Computed values

Calculations on F on S's site in orthorhombic GeS in Pnma (in the growth that favours it most) with r2SCAN+rVV10 with HSE06 band edges yield a formation energy with Fermi level at valence band top (charge +1) of 0.42 eV, a formation energy with Fermi level at valence band top (charge 0) of 1.61 eV and a formation energy with Fermi level at valence band top (charge -1) of 2.52 eV.